GGA-PBEsol predicts that diffusion of the interstitial F along the Σ11 (113)[1-10] symmetric tilt grain boundary in L12 Al3Sc (remark: not checked against measurements) has a segregation energy referenced to the identical defect in bulk Al$_3$Sc (negative values favor segregation) of -1.15 eV.